Task: estimate the HSE06 + spin-orbit coupling result for the InAs0.1875P0.75Sb0.0625–Zn0.75Cd0.25S0.4375Te0.5625 heterointerface, coherently strained to (110)-oriented InP (remark: this method failed a lab check: barrier for electrons).
Answer: electron barrier from the first layer into the second 0.511 eV

Q: What does r2SCAN+rVV10 give for P63mc InN(11-20) on F-43m SiGe(110)?
A: The work of separation is 2.40 J/m², the shortest distance across is 1.73 Å and the interface dipole is -0.86 eV.

Q: What does r2SCAN+rVV10 give for rhombohedral Ni3Se2(10-11) on top of cubic CdTe(100) (remark: this method failed a lab check: work of separation)?
A: The work of separation is 0.46 J/m².

Task: estimate the r2SCAN with HSE06 band edges result for a Lu contact on CdTe(001) (remark: this method failed a lab check: a barrier's change between two contacts on one III–V crystal; this method failed a lab check: a barrier's change between two nitrides or other such compounds on Si or Ge).
Answer: electron barrier -0.09 eV and hole barrier 1.33 eV